[HSE] NaLiZnSe₂ (#12), (110) facet, 11.4 Å thick film: E_vac − E_CBM = 2.88 eV
[GGA-PBEsol] Cs2TiF4Cl2 (C2/m), (010) surface, 10.3 Å film: E_vac − E_CBM = 3.83 eV